Calculated properties

optB88-vdW//r²SCAN+rVV10 gives the reaction TiBr4 → TiBr3* + Br* on bare TiN(100) surface (slab cell with a surface area of 1.16 nm²) (remark: r2SCAN+rVV10 missed its lab check on barriers) an activation barrier relative to the adsorbed state of 0.96 eV and an E_TS − E(separated reactants) of -2.99 eV.
ωB97M-V//r²SCAN+rVV10 gives the reaction Mo(CO)6 → Mo(CO)5* + CO on (101)-oriented α-cristobalite SiO₂ capped with 4.9 NH₂ per nm² of surface (slab cell with a surface area of 1.63 nm²) (remark: r2SCAN+rVV10 missed its lab check on barriers; the slab has a lower form; the surface is metastable, as it has a lower form) an activation barrier relative to the adsorbed state of 1.13 eV and an E_TS − E(separated reactants) of 0.60 eV.
r²SCAN+rVV10 gives the reaction C2F3O2* + H2O → CF3COOH + OH* at a full inhibitor layer of CF3COOH (bound by CF3COOH + OH* → C2O2F3* + H2O; 4.2 per nm²) on amorphous HfO₂ with 6.7 OH/nm² (slab cell with a surface area of 1.19 nm²) (remark: this method missed its lab check on layers' densities and losses; a higher saddle may lie on the way; one patch of a glass that a learned potential made) an activation barrier relative to the adsorbed state of 1.60 eV and an E_TS − E(separated reactants) of 0.33 eV.
r²SCAN+rVV10 gives the reaction Zr(NMe2)4 → C8H23N4Zr* + H* (by C-H scission; Zr(NMe2)4 = tetrakis(dimethylamido)zirconium) at a full inhibitor layer of aniline (bound by aniline → C6H6N* + ½ H2; 2.7 per nm²), less one molecule per cell, on W (110), bare (slab cell with a surface area of 1.48 nm²) (remark: not checked against measurements; its electronic state is in doubt) an activation barrier relative to the adsorbed state of 0.63 eV.
optB88-vdW//r²SCAN+rVV10 predicts that the reaction Ru(CO)3(tmm·H)* + H2 → RuH(CO)3* + tmm·H2 on Si(100)-(2×1), with one H on each dimer atom, carrying the product of Si-H* + Ru(tmm)(CO)3 → Si-Ru(CO)3(tmm·H)* (slab cell with a surface area of 1.18 nm²) (remark: not checked against measurements; the precursor's own reaction is doubtful) has an activation barrier relative to the adsorbed state of 1.27 eV, an E_TS − E(separated reactants) of 1.22 eV, a ΔE, separated reactants → adsorbed products of -0.38 eV, a ΔE_rxn (separated reactants → separated products) of 0.73 eV and an energy required to desorb the gaseous product of 1.11 eV.
rev-vdW-DF2//r²SCAN+rVV10 gives the reaction Ru(EtCp)2 → C14H17Ru* + H* (by C-H scission; Ru(EtCp)2 = bis(ethylcyclopentadienyl)ruthenium) on Cu (110), bare (slab cell with a surface area of 1.08 nm²) (remark: r2SCAN+rVV10 missed its lab check on barriers; crowded by its periodic images) an activation barrier relative to the adsorbed state of 0.99 eV.
HSE06-D3(BJ)//r²SCAN+rVV10 predicts that the reaction N-H* + Ru(acac)2(CO)2 → N-Ru(acac)(CO)2* + Hacac (Ru(acac)2(CO)2 = bis(acetylacetonato)dicarbonylruthenium) on amorphous Si₃N₄ with 4.3 NH₂ and 4.3 NH per 100 Å² of surface (slab cell with a surface area of 2.33 nm²) (remark: r2SCAN+rVV10 missed its lab check on barriers; its edge-sharing tetrahedra may be unusually reactive; one patch of a glass that a learned potential made; the saddle may be that of another motion; the slab has a lower form) has an activation barrier relative to the adsorbed state of 1.31 eV and an E_TS − E(separated reactants) of 0.16 eV.
optB88-vdW//r²SCAN+rVV10 gives the reaction Hf(OiPr)4 → Hf(OiPr)3* + OiPr* (Hf(OiPr)4 = tetraisopropoxohafnium) on Co (0001), bare (slab cell with a surface area of 1.47 nm²) (remark: r2SCAN+rVV10 missed its lab check on barriers) an activation barrier relative to the adsorbed state of 0.51 eV and an E_TS − E(separated reactants) of -1.73 eV.
HSE06-D3(BJ)//r²SCAN+rVV10 predicts that the reaction MoH(C5H5)2* + H2 → MoH2(C5H5)2* + H* (with that H on an atom that held the fragment, and then MoC10H12 leaves to the gas) on amorphous TiO₂ with adsorbed O-MoH(C₅H₅)₂* (OH density 4.1 per nm²) from the reaction of molybdenocene dihydride with O-H* that releases H₂ (slab cell with a surface area of 1.46 nm²) (remark: not checked against measurements; an approximate top, which may be no true saddle; one patch of a glass that a learned potential made) has an activation barrier relative to the adsorbed state of 0.58 eV and an E_TS − E(separated reactants) of 0.47 eV.